{"compound": "Y₂AuIn₈", "space_group": "#123", "method": "optPBE-vdW", "DOS within ~0.4 eV of E_F [states/eV per atom]": 0.430}
{"compound": "Ti₃Ni", "system": "(001)-oriented film, around 8 Å in thickness", "method": "HISS", "work function φ [eV]": 3.94}